Calculations on Na2LaYSe4 (P2/m) with SevenNet-0 (machine-learned potential) yield a lowest zone-centre optic mode frequency (negative when imaginary) of 51.20 1/cm.

With PET-OMat-S (machine-learned potential), we obtain for Ir2AlB (Cmcm) a lowest zone-centre optic mode frequency (negative when imaginary) of 72.60 1/cm.

Calculations on Ti2MoPt (P4/mmm) with EAM (force field) yield a lowest zone-centre optic mode frequency (negative when imaginary) of 119.0 1/cm.

Calculations on Li2BaSnO4 (I-42m) with GGA-PBEsol yield a lowest zone-centre optic mode frequency (negative when imaginary) of 132.8 1/cm, a mean electronic dielectric constant ε_∞ of 3.804, a directionally averaged long-wavelength refractive index of 1.950 and a birefringence n_∥ − n_⊥ relative to the optic axis of 0.044.

With HSEsol, we obtain for HfMn2Zn3 (P4/mmm) (remark: not the ground state) a lowest zone-centre optic mode frequency (negative when imaginary) of 93.40 1/cm.

With GGA-PBEsol, we obtain for SnTiVN4 (Cmc2_1) a lowest zone-centre optic mode frequency (negative when imaginary) of 90.87 1/cm.

Calculations on Sr3GeS (Pm-3m) with PBEsol+SOC yield a lowest zone-centre optic mode frequency (negative when imaginary) of -46.66 1/cm.

With WC, we obtain for a two-dimensional crystal of WS2 (tungsten(IV) sulfide) a lowest zone-centre optic mode frequency (negative when imaginary) of 292.7 1/cm.